{"compound": "Mg2WB6", "space_group": "P6/mmm", "system": "(0001)-plane biaxial strain: +1%", "method": "DFT-PBEsol", "volume [Å³/atom]": 9.3}